Simulation summary

| crystal | system | theory | remark | stable charge state at the a-InGaZn4O7 VBM [e] | thermodynamically stable charge state for EF at the a-InGaZn4O7 CBM [e] |
|---|---|---|---|---|---|
| V_O–2F complex near the interface of a-Al2O3 on a-InGaZn4O7 | 1.9 Å into the a-Al2O3 from interface 1 | HISS | one site in one model; shallow levels aren't counted | 2 | 0.00 |
| interstitial O atom in the vicinity of the a-HfO2/a-InGaZn4O7 interface | distance to interface 1 = 4.3 Å, in a-HfO2, local coordination 2 Hf + 1 O at q = +2, 3 Hf at q = -2 | HSE06 | one site in one model; shallow levels aren't counted | 2 | -2 |